DFT results

Formula  Space group  Functional  Remark  Spin polarisation of a current along its best direction [%]  Largest altermagnetic splitting [eV]  Mean altermagnetic splitting [eV]
Co3Ni  P6_3/mmc, #194  DFT (r2SCAN)  not an altermagnet  0.00  0.00  0.000
KYMnWO6  P21  DFT (r2SCAN)  not an altermagnet  0.00  0.00  0.000
MnFe3Al4  I4/mmm  DFT (r2SCAN)  not an altermagnet  0.00  0.00  0.000
alpha-Co2Si  -  DFT (r2SCAN)  not an altermagnet  0.00  0.00  0.000
Co3Lu2Si5  C2/c, #15  DFT (r2SCAN)  not an altermagnet  0.00  0.00  0.000
LaO4Sr  Cm, #8  DFT (r2SCAN)  not an altermagnet  0.00  0.00  0.000
CaGdO2  R-3m, #166  DFT (r2SCAN)  not an altermagnet  0.00  0.00  0.000
O3ScTi  R-3, #148  r²SCAN+U  not an altermagnet  0.00  0.00  0.000